First-principles data

Task: estimate the DFT-r2SCAN result for Nb5B6 (space group Cmmm).
Answer: highest lattice vibrational frequency 752 cm⁻¹, phonon band center 419 cm⁻¹, equivalent Debye temperature for the first phonon frequency moment 803 K, largest phonon band gap 148 cm⁻¹, zero-point vibrational energy 77.9 meV/atom and specific heat capacity at constant volume c_V (T = 298 K) 0.366 kJ/(kg K)

Q: What does DFT-r2SCAN give for Ti3O3N2 (space group Cm, #8)?
A: The highest lattice vibrational frequency is 864 cm⁻¹, the frequency of the uppermost LO branch as q → 0 is 864 cm⁻¹, the phonon band center is 408 cm⁻¹, the equivalent Debye temperature for the first phonon frequency moment is 782 K, the largest phonon band gap is 0 cm⁻¹ and the zero-point vibrational energy is 75.8 meV/atom.

Q: What does DFT-r2SCAN give for Na2Ho2B2TeO10 (space group P21/c)?
A: The highest lattice vibrational frequency is 1471 cm⁻¹, the frequency of the uppermost LO branch as q → 0 is 1466 cm⁻¹, the phonon band center is 441 cm⁻¹, the equivalent Debye temperature for the first phonon frequency moment is 847 K, the largest phonon band gap is 213 cm⁻¹ and the zero-point vibrational energy is 82.1 meV/atom.

Q: What does DFT-r2SCAN give for BiNiSe (space group P213)?
A: The highest lattice vibrational frequency is 198 cm⁻¹, the phonon band center is 134 cm⁻¹, the equivalent Debye temperature for the first phonon frequency moment is 258 K, the largest phonon band gap is 21 cm⁻¹, the zero-point vibrational energy is 25.0 meV/atom and the specific heat capacity at constant volume c_V (T = 298 K) is 0.208 kJ/(kg K).

Task: estimate the DFT-r2SCAN result for Zr2NiAs2 (space group P6_3/mmc, #194).
Answer: highest lattice vibrational frequency 335 cm⁻¹, phonon band center 181 cm⁻¹, equivalent Debye temperature for the first phonon frequency moment 347 K, largest phonon band gap 0 cm⁻¹, zero-point vibrational energy 33.6 meV/atom and specific heat capacity at constant volume c_V (T = 298 K) 0.297 kJ/(kg K)

Task: estimate the r2SCAN+rVV10 result for In2GaAs3 (space group I-4m2, #119) (remark: may be too low, without LO-TO splitting).
Answer: highest lattice vibrational frequency 261 cm⁻¹

Q: What does r2SCAN+U give for CaLa2FeO6 (space group P-1)?
A: The highest lattice vibrational frequency is 680 cm⁻¹, the phonon band center is 318 cm⁻¹, the equivalent Debye temperature for the first phonon frequency moment is 609 K, the largest phonon band gap is 11 cm⁻¹, the zero-point vibrational energy is 59.1 meV/atom and the specific heat capacity at constant volume c_V (T = 298 K) is 0.426 kJ/(kg K).

Task: estimate the r2SCAN+rVV10 result for Fe(C4H4N8)(SCN)2·2H2O (space group P-1).
Answer: highest lattice vibrational frequency 3414 cm⁻¹, frequency of the uppermost LO branch as q → 0 3414 cm⁻¹, phonon band center 943 cm⁻¹, equivalent Debye temperature for the first phonon frequency moment 1809 K, largest phonon band gap 1071 cm⁻¹ and zero-point vibrational energy 175.4 meV/atom